DFT results

MgSc2O4 (Fd-3m), (100) surface by r2SCAN meta-GGA (remark: may be polar) → specific surface energy 2.0 J/m2